Sc5AsSe4 (Immm), As_Se× (site 1 of 2), 30-atom supercell, referenced to the pure elements | DFT (PBEsol) | formation energy E_f: 0.34 eV